First-principles data

amorphous oxide with a metal composition of In:Ga:Zn = 2:1:1, O atom (bonded to 2 In and 1 Ga; to 3 In and 1 Ga without the defect; 2.42 Å from the defect) at an O vacancy holding two H (charge 0; as two H on metals; the missing O was bonded to 1 In, 2 Ga and 1 Zn; nearest metals Ga at 1.7 Å, Zn at 1.8 Å, In at 2.2 Å, Ga at 3.1 Å and In at 3.7 Å)
functional: r2SCAN meta-GGA
remark: such values missed their lab check; a learned potential made the glass
oxygen-17 quadrupolar coupling C_Q: 6.07 MHz
electric-field-gradient (EFG) asymmetry η: 0.40

Ge(100)-(2×1) with two H atoms per dimer, one at each end, C atom (in C6H14N; bonded to H, N and 2 C; one of 2 alike) of the adsorbed product of the step Ge-H* + SiH3(NiPr2) → Ge-NiPr2* + SiH4, adsorbed at a surface density of 0.78 × 10¹⁴ per cm²
functional: HSE06 ΔSCF on r2SCAN+rVV10 geometries
remark: the product may have lower forms
C 1s BE (vs. E$_{vac}$ of the adsorbate-free surface, one-point calibration to experiment): 290.16 eV

the gas-phase abstraction Rh(Me-amd)(CO)2 + OH → Rh(CH3NC(CH3)NCH2)(CO)2 + H2O, Me-amd: N,N'-dimethylacetamidinate
functional: ωB97X-D3(BJ)
ΔS of reaction at 1 bar and 298 K: -1.3 J/(mol K)

a-In-Zn-O (cation ratio In:Zn = 1:5), In atom (bonded to 5 O; to 6 O without the defect; 2.67 Å from the defect) at an O vacancy (charge +2; the missing O was bonded to 2 In and 2 Zn; nearest metals Zn at 2.3 Å, Zn at 2.4 Å, In at 2.4 Å, In at 2.7 Å and Zn at 2.9 Å)
functional: HSE06 on r2SCAN geometries
remark: such values missed their lab check, which had only other elements; a learned potential made the glass
¹¹⁵In NQCC (C_Q): 289 MHz

w-Al$_{0.75}$Sc$_{0.25}$N with 6.25% Zr and 2.08% compensating vacancies on the cation sublattice, (0001) thin film, 0% epitaxial strain, one Al$_{32}$Sc$_{12}$Zr$_3$N$_{48}$ SQS supercell, lowest unconstrained path found for ferroelectric switching of 48 f.u.
functional: r2SCAN+rVV10
remark: not checked against measurements
energy barrier for polarization reversal: 57.1 meV per formula unit

Cl_O in amorphous In-Ga-Zn-O (In:Ga:Zn = 1:3:6), where the host O had one 1.84 Å bond to Ga and three bonds to Zn of 1.99, 2.01 and 2.07 Å
functional: HISS
remark: a learned potential made the glass; not checked against measurements; one site in one model
Fermi level, counted upwards from the conduction band minimum, at which the ion takes two electrons and parts into a neutral O vacancy and a distant ion (charge +1): 0.04 eV

gaseous ZnBrI, name: bromoiodozinc
functional: binary-encounter-Bethe (BEB) theory on G0W0 levels//ωB97X-D3(BJ)
remark: this method missed its lab check
maximum total ionisation cross section by electron impact: 12.3 Å²

Ca single atom on defective free-standing 1H-WSe$_2$ monolayer with a seven-atom vacancy (1 W + its 6 Se neighbours), adsorption configuration, supercell of 74 atoms excluding the adatom
functional: r2SCAN+rVV10
highest occupied level relative to vacuum on the atom side: -5.05 eV
ε$_{LUMO}$ relative to E$_{vac}$ on the atom's side: -4.78 eV

monoclinic ZrO2 (P21/c), Al on Zr's site next to Ga on Zr's site, charge -1, spin 1/2, about C1 symmetry, nucleus: O with 1 Al at 1.95 Å and 2 Zr at 2.04 to 2.05 Å, 2.38 Å from the atom with the most spin
functional: r2SCAN on HSE06 geometries
remark: this charge is never the stable one; in a test radical the isotropic part was over 25% off the all-electron value
isotropic hyperfine interaction with the oxygen-17 nucleus: -30.3 MHz
¹⁷O anisotropic HFCC A$_{aniso}$ (A∥ = A$_{iso}$ + 2A_aniso): -21.1 MHz

the reaction Si2H6* → 2 SiH3* on Ru(0001) precovered with 2.5 acac per nm², 1.59 nm² cell, acac: acetylacetonate
functional: harmonic transition-state theory on rev-vdW-DF2
remark: this method missed its lab check on clean surfaces' barriers; an adsorbate has partly split; an adsorbed state may be short-lived; it may split as it lands
log10 k$_{fwd}$ (s⁻¹) at 200 °C: 6.8
log10 k$_{fwd}$ (s⁻¹) at 300 °C: 7.9
log10 k$_{fwd}$ (s⁻¹) at 400 °C: 8.7

a-In-Zn-O (cation ratio In:Zn = 5:1), O atom (bonded to 3 In and 1 Zn; 2.58 Å from the defect) at interstitial H (charge +1; as a hydroxyl; nearest metals In at 2.4 Å, In at 2.6 Å, Zn at 2.8 Å, In at 2.8 Å and In at 2.8 Å)
functional: r2SCAN meta-GGA
remark: not checked against measurements; a learned potential made the glass; without the cell's charged background, about 0.2 eV higher per unit of positive charge; with the core hole its sign may differ
initial-state chemical shift of the O 1s binding energy from its mean in the defect-free film: 0.39 eV
initial-state chemical shift of the O 1s XPS binding energy from the same atom's defect-free value: 0.23 eV

amorphous InGaZnO$_4$, O atom (bonded to 1 In, 2 Ga and 1 Zn; 3.33 Å from the defect) at an O vacancy with one H 4.2 Å away (charge -1; as H on metal; the missing O was bonded to 2 In, 1 Ga and 1 Zn; the metals nearest to the vacant site are In at 1.6 Å, In at 2.0 Å, Zn at 2.2 Å, Ga at 3.3 Å and Ga at 3.4 Å)
functional: HSE06 on r2SCAN geometries
remark: such values missed their lab check; a learned potential made the glass; metals trap two of the electrons, and in HSE06 such forms are almost never as stable as charge +1
oxygen-17 quadrupolar coupling C_Q: 3.24 MHz

CoSi$_2$(111) surface reaction SiHCl$_3$* → SiHCl$_2$* + Cl* (Si-terminated slab, 16.1 at./nm² of preadsorbed Si), slab area 1.12 × 10⁻¹⁴ cm² per cell
functional: optB88-vdW//rev-vdW-DF2
remark: the same calculation in rev-vdW-DF2 missed its lab check on clean surfaces' barriers
activation energy from the adsorbed reactant: 0.64 eV
reverse reaction barrier with respect to separately adsorbed products: 1.48 eV
transition-state energy relative to the gas-phase reactant: 0.17 eV

W_Te defect in a free-standing 2H-MoTe$_2$ monolayer
functional: HSE06 hybrid DFT
remark: such sites, shapes and spins missed their lab check
separation between the W atom and its closest neighbour, Mo, for q = -2: 2.44 Å
Bader partial charge on the W atom, cell charge -2: 0.30 e

zinc-blende GaAs (F-43m), S dopant on an As site adjacent to a Sn dopant on a Ga site (S$_\text{As}$–Sn$_\text{Ga}$), ground-state structure at each charge state q
functional: r2SCAN meta-GGA
remark: the pair may not be bound
P$_{min}$ (q = +2, E$_F$ at VBM), lowest principal value of the elastic dipole tensor P$_{ij}$ (P > 0 for expansion): 5.5 eV
second-largest principal value of the elastic dipole tensor P$_{ij}$ at q = +2 with the Fermi level at the valence band edge (positive sign for expansion): 5.8 eV
maximum principal elastic dipole, charge +2, E$_F$ − E$_{VBM}$ = 0 (positive for expansion): 5.8 eV

a-HfO$_2$ (6.7 OH/nm²), surface O atom (bonded to H and Hf, and to Ti of the adsorbate; 0.3 Å below the adsorbate-free surface's top heavy atom) beside intact adsorbed Ti(OMe)4, adsorbed at a surface density of 0.84 × 10¹⁴ per cm²
functional: PBEsol ΔSCF on r2SCAN+rVV10 geometries
remark: its lab check passed, but had no case like this; one small patch, and a learned potential made the glass; a bond of the surface opens
O 1s BE (vs. E$_{vac}$ of the adsorbate-free surface, one-point calibration to experiment): 536.24 eV
ΔBE(O 1s) vs. the substrate peak: 1.73 eV

hydroxylated (101) surface of α-cristobalite SiO$_2$, 4.9 OH nm⁻², all single silanols, reaction O-MoCl4* + H2S → O-MoCl3(SH)* + HCl (co-reactant's ligand exchange; following O-H* + MoCl5 → O-MoCl4* + HCl; the grafted Mo is bonded to one O of the surface), slab model with a 1.63 nm² lateral cell
functional: HSE06-D3(BJ)//r2SCAN+rVV10 with a CCSD(T) cluster correction
remark: r2SCAN+rVV10 missed its lab check on barriers
activation barrier, largest rise from a minimum to a saddle: 0.76 eV
ΔE$_{TS}$ with reactants at infinite separation as reference: 0.06 eV
ΔE‡_rev, largest rise from a minimum to a saddle: 0.54 eV

oxidation of the germanium model compound Ge(GeH$_3$)(OH)$_2$–GeH$_3$ at its Ge–Ge bond with AcOOH in water, stepwise oxidative pathway, 1 M etchant, 3 added explicit waters
functional: B3LYP-D4/C-PCM
remark: this method missed its lab check; B3LYP-D4 and ωB97M-V disagree, so the saddle may be misplaced; ωB97M-V's barriers for Ge and SiGe are far above those from measured etch rates
Gibbs free energy increase at 25 °C between the two points that define the ωB97M-V barrier: 71.1 kJ/mol

a free-standing (101) film of 6 cation layers cut from anatase (I41/amd) TiO2, 2×1 cell, bare, doped with 1 Sr for Ti and 1 O vacancy per 39 Å² cell, dopants in the outermost cation layer
functional: LDA on r2SCAN+rVV10 geometries
remark: not checked against measurements; includes a lasting rearrangement of the host
solution energy (taking up rock-salt SrO and giving off rutile TiO2): 0.205 eV per Sr
ΔE$_{vac}$(doped) − ΔE$_{vac}$(undoped) with ΔE$_{vac}$ taken as dopant-side face minus far face: -1.97 eV

β-Ga$_2$O$_3$ (C2/m), Mn dopant on a Ga site (Mn$_\text{Ga}$), Ga octahedral site, q=+1, 3 unpaired spins, no phonon scattering by free carriers, 1E20 cm-3, T=300 K, relaxation-time approx.
functional: r2SCAN + T-matrix and Boltzmann transport
remark: this method missed its lab check on dopants that give free carriers; the defect's scattering is probably a little low; leaves out scattering by the defect's spin or reorientation
upper cutoff frequency for 50% of the cumulative phonon thermal conductivity: 2.2 THz
MFP below which phonons contribute 50% of the lattice thermal conductivity: 84 nm

breaking of the silicon-silicon bond in Si(OH)$_3$-SiH$_2$F (a molecular model of silicon) by HF under aqueous conditions, associative pathway, 3 additional explicit waters, etchant concentration 1 mol/L
functional: r2SCAN-D4/SMD//B3LYP-D4
remark: this method missed its lab check
Gibbs free energy barrier at 25 °C (largest rise from the reactants or any preceding minimum): 74.5 kJ/mol
log10 k (Eyring, per bond, k in s⁻¹, 25 °C, 1 M etchant): -0.3

F/Si(111) (1 ML, one F on each top Si), Al atom (in C2H6AlCl; bonded to 2 C and Cl, and to F of the surface) of reacted AlMe2Cl (turned into C2H6AlClF (with F from the slab, on Si)), adsorbed at a surface density of 0.87 × 10¹⁴ per cm²
functional: PBEsol ΔSCF on r2SCAN+rVV10 geometries
remark: its lab check passed, but had no case like this; an idealized termination; its calibration, in a metal, may not carry over; other products may be lower
Al 2p3/2 BE (vs. E$_{vac}$ of the adsorbate-free surface, one-point calibration to experiment): 79.46 eV

Au_i in amorphous W$_{50}$Si$_{20}$N$_{30}$, atom relaxed after insertion at the largest voids, unweighted mean over sites
functional: RPBE on r2SCAN geometries
remark: the same calculation in r2SCAN missed its lab check; a learned potential made the glass; single hops understate the barrier to diffusion
minimum single-hop barrier: 1.70 eV

bixbyite In2O3 (Ia-3), interstitial F, in the growth that favours it most, with chemical potentials relative to the elements of -2.84 eV for F
functional: r2SCAN with HSE06 band edges
remark: a lower state may be missing; the guest may have taken a host atom's site; not checked against measurements
defect formation energy ΔH$_D$,q (q = +1, E$_F$ = E$_V$): 0.92 eV

α-Al$_2$O$_3$ (R-3c), Re dopant on an Al site (Re$_\text{Al}$), spin-polarized, total moment 2 μB at charge state +2 and 3 μB at charge state +1
functional: HSE06 hybrid DFT
transition level ε(+2/+1) measured from the VBM: 1.97 eV
transition level ε(+2/+1) measured down from the CBM: 6.14 eV

bare AlN(10-10), etch step CF3I(g) → CF2 (on 1 Al) + F (on 1 Al) + I (on 1 Al), where the CF2 is held only through its F, with no bond from its C to the surface (CF3I breaking its C-I bond), 0.93 nm² cell
functional: rev-vdW-DF2//r2SCAN+rVV10
remark: not checked against measurements; a far lower form of the product probably exists
energy change on forming the product from the separated reactants: -0.72 eV

clean GaAs(110) surface, reaction AsH3(g) → AsH2* + H* (dissociative adsorption; AsH2 goes to the Al atom and H to the As atom) at two bonded surface atoms (bare Al and bare As), slab model with a 1.35 nm² lateral cell
functional: RPBE//r2SCAN+rVV10
remark: r2SCAN+rVV10 missed its lab check on barriers; a higher saddle may lie on the way
E$_a$ (relative to the adsorbed state): 0.98 eV
ΔE$_{TS}$ with reactants at infinite separation as reference: 0.77 eV
activation energy for the back reaction: 0.53 eV

In2O3 (Ia-3) with I on 2.08% of the O sites (9.5×10²⁰ cm⁻³), periodic array of neutral dopants, at the undoped r2SCAN lattice, no spin-orbit coupling
functional: TASK on r2SCAN geometries
remark: the same calculation in HSE06 missed its lab check
E$_F$ relative to the VB edge: 3.777 eV
optical band gap widening: 1.123 eV
electron Drude effective mass: 0.399 m_0
intraband plasma frequency: 1.82 eV

Cu (Fm-3m), Re randomly substituted for Cu, N$_{defects}$/N$_{sites}$ = 2.9/100
functional: GGA-PBEsol
typical Re–Re nearest-neighbor distance: 3.95 Å
typical interatomic distance from rhenium to the closest copper atom: 2.54 Å
typical Cu–Cu nearest-neighbor distance: 2.51 Å

CH$_3$CH(CH$_3$)OH* dissociation to CH$_3$CH(CH$_2$)OH* and H* on Ir(111) with 1.9 preadsorbed methylcyclopentadienyl groups per nm², slab area 1.61 × 10⁻¹⁴ cm² per cell
functional: harmonic transition-state theory on RPBE//rev-vdW-DF2
remark: may be too fast, as any rise to the separated fragments isn't counted; the reactant is unbound in this method, so this means little
log10 k$_{fwd}$ (s⁻¹) at 200 °C: -2.0
log10 k$_{fwd}$ (s⁻¹) at 300 °C: 0.4
log10 k$_{fwd}$ (s⁻¹) at 400 °C: 2.0

the reaction Pt(CH3)2(CO)2* + H* → Pt(CH3)(CO)2* + CH4* on Pt(111)
functional: r2SCAN+rVV10//rev-vdW-DF2
remark: this method puts whole depositions too far uphill; a ligand is bound by another atom than usual
surface reaction energy ΔE, each adsorbate in its own cell: -0.14 eV

Si0.5Ge0.5(100)-(2×1), with one Cl on each dimer atom, C atom (in C5H5; bonded to H and 2 C; one of 3 alike) of reacted MgCp2 (turned into C10H10ClMg (with Cl from the slab, on Cl and Si)), coverage 0.82 per nm²
functional: r2SCAN on r2SCAN+rVV10 geometries
remark: one random arrangement of the alloy; other products may be lower
atoms-in-molecules (AIM) charge on C in the ground state: -0.08 e
full span of initial-state C 1s XPS shifts within the set of like atoms (highest − lowest): 0.16 eV